Computed values

DFT-r2SCAN run on amorphous 3:1:2 indium-gallium-zinc oxide, Ga atom (bonded to 4 O at 1.82 to 1.90 Å), defect-free, quenched sample 3 (remark: such values missed their lab check; a learned potential made the glass) finished: quadrupole interaction constant C_Q of the ⁷¹Ga nucleus = -9.2 MHz, EFG asymmetry parameter η = 0.76
PBEsol on HSE06 geometries run on HfZrO4 (space group Pc), F on O's site next to a vacancy of O, polar orthorhombic phase, Hf and Zr in alternate (001) planes, charge 0, spin 1/2, on the O site with 2 Hf and 1 Zr at a mean 2.11 Å and the O site with 2 Hf and 2 Zr at a mean 2.19 Å, about C1 symmetry, nucleus: Zr with 7 O at 2.03 to 2.30 Å, 3.56 Å from the atom with the most spin (remark: not checked against measurements) finished: e²qQ/h (⁹¹Zr) = 23.6 MHz
rev-vdW-DF2 run on reaction C2H2* → 2 CH* on Mo/Si-terminated tetragonal MoSi2(110) (remark: this method missed its lab check) finished: intrinsic activation energy of the surface step, from the adsorbed reactant = 1.65 eV, apparent activation energy relative to the gas-phase reactant = -1.47 eV
HSE06 on r2SCAN geometries run on amorphous In-Ga oxide (In:Ga = 1:1), O atom (bonded to 3 In; 3.07 Å from the defect) at an O vacancy holding one H (charge -1; as H on metal; the missing O was bonded to 1 In and 2 Ga; nearest metals In at 1.5 Å, Ga at 1.7 Å, Ga at 2.7 Å, Ga at 3.5 Å and In at 3.7 Å) (remark: such values missed their lab check; a learned potential made the glass; metals trap two of the electrons, and in HSE06 such forms are almost never as stable as charge +1) finished: electric quadrupole coupling constant C_Q of the O-17 nucleus = 5.46 MHz
DFT-r2SCAN run on polar orthorhombic (Pca21) HfO2 with Sn on 12.5% of the cation sites, stress-free, one quasi-random Hf28Sn4O64 cell, uniform polarization reversal with the polar and spacer layers swapping roles (remark: the same calculation in r2SCAN+rVV10 missed its lab check; real films switch at far lower fields) finished: intrinsic coercive field from the maximum slope of the switching path, forward = 17.3 MV/cm, E_c,int from the path's maximum slope, backward direction = 18.8 MV/cm
rev-vdW-DF2 run on bond scission of adsorbed MoO2(C2H5)Cl that gives MoO2(C2H4)Cl* and H* on molybdenum (110) finished: stretched C-H bond length in the TS geometry (bond breaking) = 1.48 Å, imaginary frequency of the transition state (magnitude, rigid slab) = 745 1/cm, q_Bader(ads) at the TS = -2.53 e, zero-point vibrational energy correction to the forward reaction barrier = -0.12 eV
PBE0-D3(BJ)//ωB97X-D3(BJ) run on gas-phase dissociative ionization e⁻ + MoO2Cl(NMe2) → MoO2Cl + NMe2⁺ + 2 e⁻ (remark: not checked against measurements; a ground state's spin is unsure; the ion is taken intact, though it has a lower isomer) finished: reaction threshold energy from thermochemistry at 0 K = 12.29 eV
r2SCAN+rVV10 run on a shorted capacitor of tetragonal (P4mm) BaTiO3 (001) between V(001) electrodes, 16 cation planes thick, ending in TiO2 below and BaO above, bcc V strained to fit the film, abrupt single-domain model, polarized away from the top interface (remark: not checked against measurements) finished: mean cation–anion relative polar displacement along the plane normal in the bulk = 0.14 Å
CCSD(T)//ωB97X-D3(BJ) run on gaseous Al2Me6, name: trimethylaluminium dimer (remark: not checked against measurements) finished: adiabatic electron affinity (AEA) for forming the rearranged anion = 0.48 eV, VDE of the anion after isomerisation = 2.71 eV
rev-vdW-DF2 run on Li atom at an interstitial site inside a suspended 2H-MoTe2 monolayer (remark: the same atoms are lower as another defect; not checked against measurements) finished: E_f(q = 0), μ_Li = μ(bcc Li) = 1.47 eV
RPBE on rescaled r2SCAN geometries run on nickel disilicide (space group No. 225), isolated 0.62 nm thick (111) slab, 6 atomic layers, both faces Si-terminated and cut 0.78 Å above the next Ni layer, 300 K, current along [1-21] (remark: not checked against measurements; a slightly lower magnetic state may exist) finished: ballistic-limit G/W = 5.54 G₀/nm, ballistic conductance per unit area = 0.679 ×10¹⁵ S/m², area-normalized ballistic conductance relative to bulk = 1.09, conductivity ratio σ/σ_bulk assuming equal, constant relaxation times = 0.938
r2SCAN+rVV10 run on glassy Si2N2O, reaction Si-O + H2O → Si-OH + H-O of one molecule with one Si-O bond, at one 1.61 Å bond picked as typical, with the attacked Si bonded to 3 O and 1 N, and the leaving O to 2 Si at an angle of 122° to the bond, before the molecule comes (remark: a learned potential made the glass) finished: Bader charge on the attacked Si atom = 3.23 e, partial charge (Bader) on the leaving O = -1.64 e
harmonic transition-state theory on r2SCAN+rVV10//rev-vdW-DF2 run on dissociation step CHCC(a) → CH(a) + C2(a) on the Si-terminated C49-TiSi2(021) slab (bulk cell with a < c < b) (remark: the same calculation in rev-vdW-DF2 missed its lab check on barriers) finished: log10 of the forward rate coefficient in s⁻¹ at 200 °C = -4.3, log10 of the forward rate coefficient in s⁻¹ at 300 °C = -1.3, log10 of the forward rate coefficient in s⁻¹ at 400 °C = 0.8, log10 of the reverse reaction rate per site in s⁻¹ at unit coverages and 300 °C = -1.2
ωB97X-D3(BJ) run on gaseous LaCp⁺, doublet, cation of: (cyclopentadienyl)lanthanum finished: zero-point vibrational energy (ZPVE) = 2.266 eV
r2SCAN-D4//PBE0-D3(BJ) run on the gas-phase reaction V(NMe2)4 + H2O → V(NMe2)3(OH) + HNMe2 (remark: not checked against measurements; the barrier from the reactants' complex may be much higher) finished: apparent enthalpy barrier of the single step at 298 K, relative to infinitely separated reactants = 6.8 kJ/mol
optB88-vdW//r2SCAN+rVV10 run on bare ruthenium(0001), inhibitor layer of trimethoxy(propyl)silane (bound by Si(nPr)(OMe)3 → SiC6H15O3* + ½ H2), 1.57 nm² cell (remark: r2SCAN+rVV10 missed its lab check on layers' densities and losses) finished: mean reaction energy of the molecules added between 0 and 0.6 per nm² = -1.39 eV, mean reaction energy of the molecules added between 0.6 and 1.3 per nm² = -1.18 eV, mean reaction energy of the molecules added between 1.3 and 1.9 per nm² = -0.98 eV, mean reaction energy of the molecules added between 1.9 and 2.5 per nm² = 0.70 eV